{"formula": "Ca6CuIn3", "sg": "P2_1/m", "xc": "r²SCAN", "PDOS(EF) of calcium 3d orbitals per eV per atom of Ca": 0.35, "PDOS(EF) of copper 3d orbitals per eV per atom of Cu": 0.058, "PDOS(EF) of indium 5s orbitals per eV per atom of In": 0.018, "PDOS(EF) of indium 5p orbitals per eV per atom of In": 0.26}
{"formula": "La4PS3", "sg": "Pm-3m", "xc": "r²SCAN+rVV10", "PDOS(EF) of lanthanum 5d orbitals per eV per atom of La": 0.65, "PDOS(EF) of lanthanum 4f orbitals per eV per atom of La": 0.15, "PDOS(EF) of phosphorus 3p orbitals per eV per atom of P": 0.10, "PDOS(EF) of sulfur 3p orbitals per eV per atom of S": 0.054}